Computed values

| formula | symmetry | measured | functional | result |
|---|---|---|---|---|
| Na2TeO4 | Pbcn, No. 60 | Na2TeO4 (phase not stated): formation enthalpy = -313 kcal/mol (298 K) | DFT (r2SCAN) | formation energy -1.55 eV/atom |
| KNi2TiO3(AsO4) | R-3, No. 148 | - | r2SCAN+U+rVV10 | largest atomic moment 1.71 μB; magnetisation 0.00 T; lead of parallel spins over the best other order -1 meV per magnetic atom |